Calculated properties

According to r²SCAN+SOC, the CuMg₅Rh₆(0 0 1) surface (space group #71) (film thickness 6.5 Å) (remark: doubtful: it includes the strain energy of another functional's geometry) has a specific surface energy of 1.77 J m⁻². At the DFT-PBEsol level, the AsHfPTi(112̄0) surface (space group #164) (film thickness 5.4 Å) shows a specific surface energy of 1.88 J m⁻². At the r²SCAN+SOC level, the (001) surface of Ti6AuGa5 (space group Immm) (17.7 Å film) (remark: doubtful: it includes the strain energy of another functional's geometry) shows a specific surface energy of 1.64 J m⁻². At the DFT (r2SCAN) level, the Al₃CoSc₂(101̄0) surface (space group #194) (film thickness 13.6 Å) shows a specific surface energy of 1.53 J m⁻². According to DFT (r2SCAN), the AlFe₂(1 1 0) surface (space group #141) (film thickness 3.8 Å) has a specific surface energy of 2.26 J m⁻². According to Stillinger-Weber (force field), the Hg₃Se₂Te₃Zn₂(0 1 0) surface (space group #8) (film thickness 8.7 Å) has a specific surface energy of 0.54 J m⁻². According to hybrid DFT (HSE06), the Sc₂Zn(1 0 0) surface (space group #139) (film thickness 8.1 Å) (remark: doubtful: it includes the strain energy of another functional's geometry) has a specific surface energy of 1.40 J m⁻². According to DFT (r2SCAN), the BaCu₂Sb₂(1 0 0) surface (space group #129) (film thickness 9.3 Å) has a specific surface energy of 0.64 J m⁻².